Compound & Symmetry & Functional & Result \\
\hline
C15H16BrNO5 & P-1 & r2SCAN+rVV10 & energy separation ΔE to the next valence band 0.22 eV \\
Nb3NiAl2N & Fd-3m & r²SCAN & reflectance at 450 nm 49 %; reflectance at 550 nm 50 %; reflectance at 633 nm 54 %; reflectance at 650 nm 54 % \\
La2PdAs & Cmcm & r2SCAN+rVV10 & mean interband ε″ (800–2500 nm) 15 \\
Fr2LaInCl6 & Fm-3m & r2SCAN+rVV10 shifted to the HSE06 gap & static index of refraction (electronic only) 1.76; electronic contribution to the dielectric constant 3.11; real refractive index (589 nm) 1.81; V-number 22; threshold energy for direct absorption of 1 per micrometer 4.00 eV; calculated absorption onset relative to the band gap 0.27 eV \\
PtVO4 & I41md & r2SCAN shifted to the HSE06 gap & calculated absorption onset relative to the band gap 0.39 eV; threshold energy for direct absorption of 10 per micrometer 2.77 eV; α at 589 nm (direct transitions only) 0.00 per μm; photovoltaic efficiency limit of a 0.5 μm film from direct optical transitions 11.1 % \\
Sr4GeBr4 & C2/m & r2SCAN+rVV10 & n-type DOS effective mass 0.60 m_e; CB effective density of states at 300 K 1.2e+19 cm^-3; energy difference between the first and second conduction bands 0.60 eV; effective mass of holes 0.79 m_e; m*_DOS,h 2.2 m_e; VB effective density of states at 300 K 8.4e+19 cm^-3 \\
C8H7ClO2 & P21/c & r2SCAN+rVV10 shifted to the HSE06 gap & real part of the refractive index for E ∥ a at 589 nm 1.61; index of refraction for b-polarized light (589 nm) 1.77; refractive index along c* at a wavelength of 589 nm 1.89 \\
NiPd3 & I4/mmm & r²SCAN & E_form 0.01 eV/atom \\